PN3H6F2 (R32) was studied in r²SCAN+rVV10, where its formation energy from the elements equals -0.94 eV atom⁻¹.
Within r2SCAN, the (021) surface of Li6Pd5As (C2/m) is found to have a surface energy σ of 0.99 J/m².
Within r²SCAN+U, ZnNi4O5 (R-3m) is found to have an average volume per atom of 10.0 Å³/atom.
RbGaTe2 (C2/m) was studied in r²SCAN+rVV10, where its net magnetization equals 0.00 Bohr magnetons per atom.